crystal & space group & method & calculated energy band gap [eV] \\
\hline
orthorhombic NaYb2OsO6 & Pmn2_1 & HSE06 & 2.41 \\
Ba8SrCa3W4O24 & P-1 & HSE06 & 4.35 \\
KCuRhBr6 & C2 & HSE06 & 1.77 \\
monoclinic CdF2·2H2O & C2/m & HSE06 & 5.90 \\
orthorhombic Ni2(O3)(SO4) & Pmn2_1 & HSE06 & 4.05 \\
trigonal EuY2Se3 & P-3m1 & r2SCAN+rVV10 & 0.00 \\
orthorhombic BaO3 & Aea2 & r2SCAN & 2.99 \\
triclinic ZnSnP2O7 & P-1 & HSE06 & 4.27 \\